SiH$_3$SiH$_2$/Mo(321) adsorption system by rev-vdW-DF2 (remark: an adsorbate has partly split; some starts fell apart, so it may be short-lived) → smallest bond length between Si of the adsorbate and Mo of the surface 2.54 Å, smallest bond length between H of the adsorbate and Mo of the surface 1.86 Å, largest Si-H bond length inside the adsorbate 1.75 Å, Si–Si bond distance in the adsorbate 2.77 Å